When MnNiRhGe (I-4m2) is calculated with r2SCAN meta-GGA, the interband ε2 (3 eV) is 13 and the interband ε2 (5 eV) is 8.7.